First-principles data

Q: What does LAK on r2SCAN geometries give for a Zn atom (neighbours O at 1.90, 1.95 and 2.09 Å; H at 1.64 Å; nearest metal Zn at 2.92 Å; 1.64 Å from the defect) at an O vacancy holding one H (charge +1; as H on metal; the missing O was bonded to 5 Zn; nearest metals Zn at 1.9 Å, Zn at 2.3 Å, Zn at 2.3 Å, Zn at 2.4 Å and Zn at 2.7 Å) in amorphous ternary oxide containing gallium and zinc in a mole ratio of 1 to 5 (remark: such values missed their lab check; a learned potential made the glass)?
A: The quadrupole coupling C_Q of ⁶⁷Zn is 26.6 MHz and the field-gradient asymmetry η is 0.31.

Task: estimate the HSE06 on r2SCAN geometries result for a Zn atom (bonded to 4 O; 2.80 Å from the defect) at an O vacancy holding two H (charge 0; as two H on metals; the missing O was bonded to 2 In and 2 Zn; nearest metals Zn at 2.1 Å, Zn at 2.1 Å, In at 2.2 Å, In at 2.8 Å and Zn at 3.2 Å) in amorphous ternary oxide containing indium and zinc in a mole ratio of 1 to 5 (remark: such values missed their lab check; a learned potential made the glass).
Answer: quadrupole coupling C_Q of ⁶⁷Zn 22.5 MHz

Task: estimate the r2SCAN with semicore states result for a Zn atom (bonded to 4 O at 1.93 to 2.16 Å) in amorphous In-Ga-Zn oxide (In:Ga:Zn = 3:2:1) (defect-free, quenched sample 6) (remark: such values missed their lab check; a learned potential made the glass).
Answer: quadrupole coupling C_Q of ⁶⁷Zn 30.3 MHz

Task: estimate the LAK on r2SCAN geometries result for a Zn atom (neighbours O at 1.87, 1.94 and 1.96 Å; nearest metal Zn at 2.85 Å; 2.32 Å from the defect) at interstitial H (charge +1; as a hydroxyl; nearest metals Zn at 2.3 Å, Zn at 2.3 Å, Ga at 2.4 Å, Zn at 2.5 Å and Ga at 3.0 Å) in amorphous ternary oxide containing gallium and zinc in a mole ratio of 1 to 1 (remark: such values missed their lab check; a learned potential made the glass).
Answer: quadrupole coupling C_Q of ⁶⁷Zn 50.7 MHz and field-gradient asymmetry η 0.55

Task: estimate the LAK on r2SCAN geometries result for a Zn atom (neighbours O at 2.00, 2.02 and 2.06 Å; H at 1.61 Å; nearest metal Zn at 3.07 Å; 1.61 Å from the defect) at an O vacancy with one H 2.4 Å away (charge -1; as H on metal; the missing O was bonded to 2 In and 2 Zn; the metals nearest to the vacant site are In at 1.8 Å, Zn at 2.2 Å, In at 2.4 Å, Zn at 2.4 Å and Zn at 3.5 Å) in amorphous ternary oxide containing indium and zinc in a mole ratio of 1 to 2 (remark: such values missed their lab check; a learned potential made the glass; it may ionize in a larger cell; metals trap two of the electrons, and in HSE06 such forms are almost never as stable as charge +1; the sign means little, as η is near 1).
Answer: quadrupole coupling C_Q of ⁶⁷Zn 18.5 MHz and field-gradient asymmetry η 0.91

Q: What does r2SCAN give for a Zn atom (bonded to 4 O; 3.14 Å from the defect) at interstitial H (charge -1; as H on metal; nearest metals Zn at 1.6 Å, Zn at 1.9 Å, In at 2.2 Å, Zn at 3.0 Å and Zn at 3.1 Å) in amorphous ternary oxide containing indium and zinc in a mole ratio of 1 to 3 (remark: such values missed their lab check; a learned potential made the glass; usually not the lowest form at this charge)?
A: The quadrupole coupling C_Q of ⁶⁷Zn is 19.7 MHz and the field-gradient asymmetry η is 0.11.

Task: estimate the LAK on r2SCAN geometries result for a Zn atom (bonded to 5 O; 3.81 Å from the defect) at interstitial H (charge +1; as a hydroxyl; nearest metals Ga at 2.4 Å, Zn at 2.5 Å, Ga at 2.5 Å, Ga at 2.6 Å and Zn at 3.3 Å) in amorphous ternary oxide containing gallium and zinc in a mole ratio of 2 to 1 (remark: such values missed their lab check; a learned potential made the glass).
Answer: quadrupole coupling C_Q of ⁶⁷Zn -23.5 MHz

Q: What does LAK on r2SCAN geometries give for a Zn atom (bonded to 4 O; 3.93 Å from the defect) at an O vacancy (charge +2; the missing O was bonded to 1 Ga and 3 Zn; nearest metals Ga at 1.8 Å, Zn at 2.2 Å, Zn at 2.3 Å, Zn at 2.3 Å and Zn at 3.1 Å) in amorphous Ga-Zn oxide (Ga:Zn = 1:2) (remark: such values missed their lab check; a learned potential made the glass)?
A: The quadrupole coupling C_Q of ⁶⁷Zn is 16.2 MHz.

Task: estimate the HSE06 on r2SCAN geometries result for a Zn atom (with a share of the trapped electrons; neighbours O at 1.91, 1.94 and 2.07 Å; nearest metal In at 2.66 Å; 1.99 Å from the defect) at an O vacancy with one H 3.5 Å away (charge -1; as H on metal; the missing O was bonded to 1 In and 3 Zn; the metals nearest to the vacant site are In at 1.6 Å, In at 1.8 Å, Zn at 2.0 Å, Zn at 3.6 Å and In at 3.9 Å) in amorphous InGaZnO4 (cooled at 270 K/ps) (remark: such values missed their lab check; a learned potential made the glass; metals trap two of the electrons, and in HSE06 such forms are almost never as stable as charge +1; includes a lasting rearrangement of the glass; the sign means little, as η is near 1).
Answer: quadrupole coupling C_Q of ⁶⁷Zn -16.2 MHz and field-gradient asymmetry η 0.95

Q: What does r2SCAN give for a Zn atom (bonded to 4 O; 3.34 Å from the defect) at an O vacancy (charge +2; the missing O was bonded to 1 Ga and 2 Zn; nearest metals Zn at 2.3 Å, Zn at 2.4 Å, Zn at 2.9 Å, Ga at 3.0 Å and Ga at 3.1 Å) in a-In–Ga–Zn–O with cation ratio In:Ga:Zn = 1:3:6 (remark: such values missed their lab check; a learned potential made the glass; includes a lasting rearrangement of the glass; the sign means little, as η is near 1)?
A: The quadrupole coupling C_Q of ⁶⁷Zn is -10.2 MHz and the field-gradient asymmetry η is 0.98.